Simulation summary

Calculations on Pt3Au (space group Cmmm) with GGA-PBEsol yield a unit-cell edge length a of 5.588 Å, a lattice constant b of 7.934 Å and a c-axis length of 2.789 Å.

With GGA-PBE, we obtain for the point defect P_Ge (next to 4 Pb) in Pb₂SnCGe₂ (space group P3m1) (with 25% phosphorus) a unit-cell edge length a of 4.245 Å, a c-axis length of 10.55 Å, an average distance from the impurity site to the 4 nearest atoms of 2.725 Å and a volumetric strain based on volume per atom of -0.344 %.